With DD-RSH-CAM, we obtain for a Te substitutional on P (TeP) in ordered InAs0.25P0.75 (#215) (an ordered alloy) a distance from the Te atom to its nearest neighbour, In (charge +1) of 2.84 Å and a displacement of the Te atom from the lattice site (charge +1) of 0.01 Å.